Calculated properties

crystal & space group & system & theory & remark & result \\
\hline
thermal ALD of Mo on Mo(111) from MoO2(acac)2, then O3 & - & doses: 10 Pa for 2 s then 100 Pa for 10 s, with 5 s purges, acac: acetylacetonate & a mean-field microkinetic model on r2SCAN+rVV10//rev-vdW-DF2 (worse than guessing on published processes) & this model missed its lab check; the precursor already loosens a ligand as it lands; the model has no sink for the precursor's carbon, so any that stays limits growth; saturation is unsure, as dense layers rebuild the surface; no growth of Mo, with solid MoO2 favoured; that may be false, as this functional puts deposition too far uphill & net per-cycle Mo growth at 100 °C 0.00 atoms/nm² \\
the reaction SiH3N(CH3)2* → N(CH3)2* + SiH3* on Si-terminated Mo3Si(110) precovered with 8.9 Cl per nm² & - & 1.35 nm² cell & harmonic transition-state theory on rev-vdW-DF2 & this method missed its lab check on clean surfaces' barriers; the surface itself rearranges; the layer rearranges into a higher form than its reference, and a lower one may exist; may be too fast, as any rise to the separated fragments isn't counted & 200 °C forward rate constant, log10(k/s⁻¹) -22.2; 300 °C forward rate constant, log10(k/s⁻¹) -16.6; 400 °C forward rate constant, log10(k/s⁻¹) -12.7; log10 of the reactive sticking probability at 300 °C, assuming no blocking by the layer -29.4 \\
amorphous InGaZnO$_4$ bearing 6.9 OH groups per square nanometer & - & adsorbed product of the step O-H* + O-SiCl3* → (O)2SiCl2* + HCl (earlier: SiCl4 binds at O-H and loses Cl as HCl), coverage 0.86 per nm² & r2SCAN on r2SCAN+rVV10 geometries & one small patch, and a learned potential made the glass; the surface is metastable, as it has a lower form; the product may have lower forms & change in the vacuum energy level from the adsorbate-free to the adsorbate-covered surface 0.37 eV \\
cubic BAs & F-43m & As on B's site next to a vacancy of B, in its lowest form at each charge & DD-r2SCAN & the spin is unsure; not checked against measurements & algebraically smallest eigenvalue of P$_{ij}$, the elastic dipole tensor, in the +1 charge state with E$_F$ at the valence-band edge (positive if the crystal expands) 10.2 eV; intermediate principal double-force moment of the defect (elastic dipole, positive = expansive), charge +1, Fermi level at the top of the valence band 10.3 eV; largest eigenvalue of the defect force-dipole tensor at charge +1, with the Fermi level at the valence band edge (positive when the defect expands the lattice) 18.8 eV \\
amorphous 1:1:2 indium-gallium-zinc oxide & - & O atom (bonded to 2 In and 2 Zn; 3.03 Å from the defect) at an O vacancy (charge 0; the missing O was bonded to 2 In and 2 Zn; nearest metals Zn at 1.6 Å, In at 1.9 Å, In at 2.4 Å, Zn at 2.6 Å and Ga at 3.3 Å) & r²SCAN & not checked against measurements; a learned potential made the glass; with the core hole its sign may differ & initial-state O 1s core-level binding energy shift relative to the O average in the defect-free film 0.11 eV; O 1s BE shift (initial state only, same atom, defective minus pristine) 0.07 eV \\
aqueous conversion of [CuI2(H2O)]⁻ (distorted trigonal planar, singlet) to [CuI2(H2O)2]⁻ (tetrahedral, singlet) & - & balanced by liquid water & r2SCAN-D4/SMD//B3LYP-D4 with no outer waters & not checked against measurements & standard Gibbs free energy change at 25 °C 12.1 kJ mol⁻¹ \\
a 6-atom Re cluster on bare RuAl(110) & - & lowest form found, unreacted with the surface & RPBE & the same calculation in r2SCAN+rVV10 missed its lab check & E$_b$/n relative to isolated adatoms (positive = attractive) 0.90 eV; detachment energy of one atom to an isolated adatom 1.49 eV; formation energy per atom relative to the bulk metal 1.28 eV; binding energy per atom relative to free atoms (positive = bound) 5.77 eV; energy required to break up into separate 4- and 2-atom clusters on the surface 1.40 eV; energy required to break up into separate 3- and 3-atom clusters on the surface 2.56 eV \\
Pt-Al compound Pt$_2$Al$_3$ & P$\bar{3}$m1, #164 & freestanding (0001) thin film (t = 3.11 nm), 30 atomic layers, both faces Al-terminated and cut 0.97 Å above the next Pt layer, 300 K, current along [11-20] & RPBE on rescaled r2SCAN geometries & not checked against measurements & ballistic-limit G/W 19.3 G₀/nm; Sharvin conductance per unit area 0.475 ×10¹⁵ S/m²; ballistic conductance per unit area relative to bulk 1.00; CRTA conductivity divided by the bulk value at identical τ 0.919 \\
reaction Ru(C2H5)Cp(CO)2* → Ru(CH3CH)Cp(CO)2* + H* on Ru(10-15) precovered with 11.8 H per nm² & - & 1.69 nm² cell & r2SCAN+rVV10//rev-vdW-DF2 & the same calculation in rev-vdW-DF2 missed its lab check on clean surfaces' barriers; it binds differently on the clean surface; the top lies below the separated reactants or products & ΔE$_{TS}$ relative to the clean surface (gas-phase reference for both) 0.67 eV \\
added boron atom in amorphous Al$_{60}$Ti$_{40}$ & - & in one cell, at the highest saddle of the easiest endless path, with nearby atoms Al 2.13, Al 2.18, Ti 2.23, Ti 2.46, Ti 2.55, Ti 2.58 Å away, without zero-point energy & PBEsol on rescaled r2SCAN geometries & not checked against measurements; a learned potential made the glass & activation energy for B permeation per atom, with respect to α-rhombohedral B 1.29 eV \\
CF$_2$ on an a-Ta$_2$O$_5$ surface with an OH density of 4.7 nm⁻² & - & coverage 0.79 per nm², reacted: CHF2 (with H from the surface, on O) & r2SCAN+rVV10 & not checked against measurements; one small patch, and a learned potential made the glass; the surface is metastable, as it has a lower form; other products may be lower & reactive adsorption energy relative to the gas-phase molecule (negative = exothermic) -3.43 eV \\
cubic Y2O3 & Ia-3 & interstitial Co & HSE & - & shortest Co–O bond length, q = +4 1.93 angstrom; shortest Co–O bond length, q = +3 1.99 angstrom; shortest Co–O bond length, q = +2 1.93 angstrom; shortest Co–O bond length, q = +1 2.24 angstrom; shortest Co–O bond length, q = 0 1.81 angstrom; shortest Co–O bond length, q = -1 1.84 angstrom \\